{"formula": "InBiS₂", "sg": "C2/m, monoclinic", "case": "mobile electrons", "xc": "r2SCAN with spin–orbit coupling", "remark": "The undoped crystal's own electrons and holes change the coefficient by 10 μV/K or more up to 10²⁰ per cm³ at 300 K, up to 10²⁰ at 600 K and up to 10²¹ at 900 K, and the second set's often at heavier doping and lower temperature too. Those values, of which some even have their sign reversed, hang on the overlap, and on giving electrons and holes the same relaxation time. r2SCAN can close a real gap. HSE06 gives these bands no gap", "Seebeck coefficient at 300 K (doping 1e+18 per cm³) [μV/K]": 15, "Seebeck coefficient at 300 K (doping 1e+19 per cm³) [μV/K]": 15, "Seebeck coefficient at 300 K (doping 1e+20 per cm³) [μV/K]": 11, "Seebeck coefficient at 300 K (doping 1e+21 per cm³) [μV/K]": -39}
{"formula": "WAl₆Sr₄O₁₆", "sg": "I-43m, cubic", "case": "mobile electrons", "xc": "HSE06 with spin–orbit coupling", "Seebeck coefficient at 300 K (doping 1e+18 per cm³) [μV/K]": -418, "Seebeck coefficient at 300 K (doping 1e+19 per cm³) [μV/K]": -225, "Seebeck coefficient at 300 K (doping 1e+20 per cm³) [μV/K]": -75}
{"formula": "cubic lanthanum trihydride", "case": "mobile electrons", "xc": "r2SCAN with spin–orbit coupling", "remark": "The undoped crystal's own electrons and holes change the coefficient by 10 μV/K or more up to 10¹⁹ per cm³ at 300 K, up to 10²⁰ at 600 K and up to 10²⁰ at 900 K, and the second set's often at heavier doping and lower temperature too. Those values, of which some even have their sign reversed, hang on the gap, and on giving electrons and holes the same relaxation time. r2SCAN usually makes a gap too narrow. HSE06 gives these bands a gap of 0.21 eV", "Seebeck coefficient at 300 K (doping 1e+18 per cm³) [μV/K]": -24, "Seebeck coefficient at 300 K (doping 1e+19 per cm³) [μV/K]": -292, "Seebeck coefficient at 300 K (doping 1e+20 per cm³) [μV/K]": -185, "Seebeck coefficient at 300 K (doping 1e+21 per cm³) [μV/K]": -93}
{"formula": "NiZrSi", "sg": "Pnma, orthorhombic", "case": "hole transport", "xc": "r2SCAN with spin–orbit coupling", "remark": "The undoped crystal's own electrons and holes change the coefficient by 10 μV/K or more up to 10²¹ per cm³ at 300 K, up to 10²¹ at 600 K and up to 10²¹ at 900 K, and the second set's often at heavier doping and lower temperature too. Those values, of which some even have their sign reversed, hang on the overlap, and on giving electrons and holes the same relaxation time. HSE06 gives these bands no gap", "Seebeck coefficient at 300 K (doping 1e+18 per cm³) [μV/K]": -42, "Seebeck coefficient at 300 K (doping 1e+19 per cm³) [μV/K]": -41, "Seebeck coefficient at 300 K (doping 1e+20 per cm³) [μV/K]": -34, "Seebeck coefficient at 300 K (doping 1e+21 per cm³) [μV/K]": 31}